Simulation summary

Crystal & Space group & System & Functional & Formation enthalpy [eV] \\
\hline
Cu$_{3}$InTe$_{4}$ & No. 115 & neutral indium monovacancy (VIn), μ_In at the In-rich limit & r2SCAN meta-GGA & 1.87 \\
AgZn$_{2}$O(BO$_{3}$) & No. 14 & neutral oxygen monovacancy (VO), μ_O at the O-rich limit & HSE06 hybrid DFT & 2.20 \\